DFT results

Sc4HfCd5 [P4/mmm, no. 123] / MACE-MPA-0 (machine-learned potential) / lowest q = 0 optical phonon frequency ν_opt (minus sign if imaginary): 49.06 cm⁻¹
AuZn8 [I4/mmm, no. 139] / PET-MAD-S 1.6 (machine-learned potential) / lowest q = 0 optical phonon frequency ν_opt (minus sign if imaginary): 70.84 cm⁻¹
CBr3F [Pnma], at 4.5 GPa / rVV10 / lowest q = 0 optical phonon frequency ν_opt (minus sign if imaginary): 35.80 cm⁻¹
Cu2MoO4 [C2/c, no. 15] / PET-OMat-S+D3(BJ) (machine-learned potential) / lowest q = 0 optical phonon frequency ν_opt (minus sign if imaginary): 50.45 cm⁻¹
GaAl3N2P2 [P3m1, no. 156] / MACE-MPA-0 (machine-learned potential) / lowest q = 0 optical phonon frequency ν_opt (minus sign if imaginary): 82.38 cm⁻¹
HgZnSSe [R3m, no. 160], (0001)-plane biaxial strain: -1.5% / LDA / lowest q = 0 optical phonon frequency ν_opt (minus sign if imaginary): 30.72 cm⁻¹
Co8RhIr [P3m1, no. 156] / SevenNet-0 (machine-learned potential) / lowest q = 0 optical phonon frequency ν_opt (minus sign if imaginary): 34.22 cm⁻¹
TiCo6Pt5 [Cmmm] / SevenNet-l3i5 (machine-learned potential) / lowest q = 0 optical phonon frequency ν_opt (minus sign if imaginary): 56.14 cm⁻¹
SrAu4Sb2 [R-3m, no. 166] / PET-MAD-S 1.6 (machine-learned potential) / lowest q = 0 optical phonon frequency ν_opt (minus sign if imaginary): -35.65 cm⁻¹
Lu2Ir5B4 [Fmmm, no. 69] / PET-OMat-S (machine-learned potential) / lowest q = 0 optical phonon frequency ν_opt (minus sign if imaginary): 31.99 cm⁻¹
Li3MgV2Pd18 [I4mm, no. 107] / SevenNet-0 (machine-learned potential) / lowest q = 0 optical phonon frequency ν_opt (minus sign if imaginary): 34.37 cm⁻¹
zinc indium selenide [P-42m, no. 111] / PET-OMat-S (machine-learned potential) / lowest q = 0 optical phonon frequency ν_opt (minus sign if imaginary): 56.02 cm⁻¹